Compound	System	Functional	Remark	Result
low-density a-InGaZnO<sub>4</sub> model with ρ = 4.75 g·cm⁻³	Zn atom (neighbours O at 1.86, 1.88 and 2.02 Å; H at 1.65 Å; nearest metal Ga at 3.06 Å; 1.65 Å from the defect) at interstitial H (charge 0; as H on metal; nearest metals Zn at 1.6 Å, In at 2.1 Å, Zn at 3.2 Å, In at 3.5 Å and Ga at 3.6 Å)	r2SCAN	a learned potential made the glass; the structure isn't a minimum in HSE06; this form is never the stable one in HSE06	atomic s spin population ρ<sub>s</sub> in the PAW sphere -0.017 electrons; α minus β p-electron population in the atom's PAW sphere 0.011 electrons; l = 2 spin population in the atom's PAW augmentation sphere 0.106 electrons
α-cristobalite SiO2(101) with 4.9 Si-H per nm²	reaction MoOCl4 → MoOCl4* (with its Mo=O added across a bond of the surface's Si, which opens), 1.63 nm² cell	optB88-vdW//r2SCAN+rVV10	not checked against measurements	reaction energy to the adsorbed products, relative to the separated reactants 0.36 eV